Calculated properties

We ran r2SCAN+U and HSE06 on K3Co2F7 in C2 and found that its piezoelectric stress coefficient e_33 maximized over crystal orientation is 0.03 C m⁻², its highest longitudinal piezoelectric charge constant d is 0.3 pC/N, its largest shear component of the piezoelectric strain tensor is 0.7 pC/N, its magnitude of the hydrostatic piezoelectric coefficient d_h is 0.1 pC/N, its maximum longitudinal piezoelectric voltage coefficient g_33* is 5.2 mV m/N and its max. coupling kt² is 0.0 %.
We ran r2SCAN+U and HSE06 on GeV3O9 in Cc and found that its piezoelectric stress coefficient e_33 maximized over crystal orientation is 0.14 C m⁻², its highest longitudinal piezoelectric charge constant d is 2.2 pC/N, its largest shear component of the piezoelectric strain tensor is 2.7 pC/N, its magnitude of the hydrostatic piezoelectric coefficient d_h is 1.3 pC/N, its maximum longitudinal piezoelectric voltage coefficient g_33* is 26.2 mV m/N and its max. coupling kt² is 0.3 %.
When Ho3GaS6 in Cmc2_1 is calculated with r²SCAN, the piezoelectric stress coefficient e_33 maximized over crystal orientation is 0.13 C m⁻², the highest longitudinal piezoelectric charge constant d is 1.5 pC/N, the largest shear component of the piezoelectric strain tensor is 2.7 pC/N, the magnitude of the hydrostatic piezoelectric coefficient d_h is 0.9 pC/N, the maximum longitudinal piezoelectric voltage coefficient g_33* is 13.4 mV m/N and the max. coupling kt² is 0.1 %.
We ran r2SCAN+U and HSE06 on Mn2(PO4)Cl in Pna2_1 and found that its piezoelectric stress coefficient e_33 maximized over crystal orientation is 0.39 C m⁻², its highest longitudinal piezoelectric charge constant d is 6.2 pC/N, its largest shear component of the piezoelectric strain tensor is 13.3 pC/N, its magnitude of the hydrostatic piezoelectric coefficient d_h is 1.5 pC/N, its maximum longitudinal piezoelectric voltage coefficient g_33* is 76.1 mV m/N and its max. coupling kt² is 1.7 %.
When ZnMnCr4Se8 in F-43m is calculated with r2SCAN and HSE06, the piezoelectric stress coefficient e_33 maximized over crystal orientation is 0.04 C m⁻², the highest longitudinal piezoelectric charge constant d is 0.4 pC/N, the largest shear component of the piezoelectric strain tensor is 0.8 pC/N, the magnitude of the hydrostatic piezoelectric coefficient d_h is 0.0 pC/N, the maximum longitudinal piezoelectric voltage coefficient g_33* is 4.6 mV m/N and the max. coupling kt² is 0.0 %.
When Li2SiF6 in P321 is calculated with r²SCAN, the piezoelectric stress coefficient e_33 maximized over crystal orientation is 0.08 C m⁻², the highest longitudinal piezoelectric charge constant d is 1.1 pC/N, the largest shear component of the piezoelectric strain tensor is 3.9 pC/N, the magnitude of the hydrostatic piezoelectric coefficient d_h is 0.0 pC/N, the maximum longitudinal piezoelectric voltage coefficient g_33* is 20.8 mV m/N and the max. coupling kt² is 0.1 %.
We ran r2SCAN+rVV10 and r2SCAN on MgHg2Se2S in Cmc2_1 and found that its piezoelectric stress coefficient e_33 maximized over crystal orientation is 0.37 C m⁻², its highest longitudinal piezoelectric charge constant d is 10.2 pC/N, its largest shear component of the piezoelectric strain tensor is 24.6 pC/N, its magnitude of the hydrostatic piezoelectric coefficient d_h is 0.7 pC/N, its maximum longitudinal piezoelectric voltage coefficient g_33* is 79.3 mV m/N and its max. coupling kt² is 1.1 %.
We ran r²SCAN on MgCdO2 in Cm and found that its piezoelectric stress coefficient e_33 maximized over crystal orientation is 1.01 C m⁻², its highest longitudinal piezoelectric charge constant d is 9.8 pC/N, its largest shear component of the piezoelectric strain tensor is 17.8 pC/N, its magnitude of the hydrostatic piezoelectric coefficient d_h is 0.9 pC/N, its maximum longitudinal piezoelectric voltage coefficient g_33* is 118 mV m/N and its max. coupling kt² is 7.4 %.
We ran r²SCAN on LiBF4 in P3_121 and found that its piezoelectric stress coefficient e_33 maximized over crystal orientation is 0.08 C m⁻², its highest longitudinal piezoelectric charge constant d is 9.9 pC/N, its magnitude of the hydrostatic piezoelectric coefficient d_h is 0.0 pC/N, its maximum longitudinal piezoelectric voltage coefficient g_33* is 269 mV m/N, its max. coupling kt² is 1.3 % and its highest electromechanical coupling k² in the thickness-shear mode is 5.8 %.
When Sr2As6O11 in P1 is calculated with r²SCAN, the piezoelectric stress coefficient e_33 maximized over crystal orientation is 0.42 C m⁻², the highest longitudinal piezoelectric charge constant d is 11.7 pC/N, the largest shear component of the piezoelectric strain tensor is 18.7 pC/N, the maximum longitudinal piezoelectric voltage coefficient g_33* is 114 mV m/N and the maximum e_31,f is 0.66 C m⁻².
We ran r2SCAN+U and HSE06 on Be3Mn4Ge3O12Se in P-43n and found that its piezoelectric stress coefficient e_33 maximized over crystal orientation is 0.14 C m⁻², its highest longitudinal piezoelectric charge constant d is 1.5 pC/N, its largest shear component of the piezoelectric strain tensor is 2.6 pC/N, its magnitude of the hydrostatic piezoelectric coefficient d_h is 0.0 pC/N, its maximum longitudinal piezoelectric voltage coefficient g_33* is 24.6 mV m/N and its max. coupling kt² is 0.2 %.
We ran r2SCAN+rVV10 and r2SCAN on Mg3HgSe4 in P-43m and found that its piezoelectric stress coefficient e_33 maximized over crystal orientation is 0.31 C m⁻², its highest longitudinal piezoelectric charge constant d is 6.7 pC/N, its largest shear component of the piezoelectric strain tensor is 11.6 pC/N, its magnitude of the hydrostatic piezoelectric coefficient d_h is 0.0 pC/N, its maximum longitudinal piezoelectric voltage coefficient g_33* is 79.0 mV m/N and its max. coupling kt² is 1.4 %.
When double perovskite Bi2FeCrO6 is calculated with r2SCAN+U and HSE06, the piezoelectric stress coefficient e_33 maximized over crystal orientation is 4.59 C m⁻², the highest longitudinal piezoelectric charge constant d is 41.9 pC/N, the largest shear component of the piezoelectric strain tensor is 78.0 pC/N, the magnitude of the hydrostatic piezoelectric coefficient d_h is 24.2 pC/N, the maximum longitudinal piezoelectric voltage coefficient g_33* is 73.3 mV m/N and the max. coupling kt² is 25.8 %.
We ran r2SCAN+rVV10 and r2SCAN on WMoSeS3 in P-6m2 and found that its piezoelectric stress coefficient e_33 maximized over crystal orientation is 0.09 C m⁻², its highest longitudinal piezoelectric charge constant d is 0.5 pC/N, its largest shear component of the piezoelectric strain tensor is 1.0 pC/N, its magnitude of the hydrostatic piezoelectric coefficient d_h is 0.0 pC/N, its maximum longitudinal piezoelectric voltage coefficient g_33* is 3.9 mV m/N and its max. coupling kt² is 0.0 %.
We ran r2SCAN+rVV10 and r2SCAN on KPrGeSe4 in P2_1 and found that its piezoelectric stress coefficient e_33 maximized over crystal orientation is 0.43 C m⁻², its highest longitudinal piezoelectric charge constant d is 8.4 pC/N, its largest shear component of the piezoelectric strain tensor is 11.3 pC/N, its magnitude of the hydrostatic piezoelectric coefficient d_h is 4.5 pC/N, its maximum longitudinal piezoelectric voltage coefficient g_33* is 78.6 mV m/N and its max. coupling kt² is 3.1 %.
We ran r2SCAN and PBEsol+U on EuIr2P2 in P3221 and found that its piezoelectric stress coefficient e_33 maximized over crystal orientation is 0.87 C m⁻², its highest longitudinal piezoelectric charge constant d is 12.8 pC/N, its largest shear component of the piezoelectric strain tensor is 27.1 pC/N, its magnitude of the hydrostatic piezoelectric coefficient d_h is 0.0 pC/N, its maximum longitudinal piezoelectric voltage coefficient g_33* is 30.7 mV m/N and its max. coupling kt² is 1.0 %.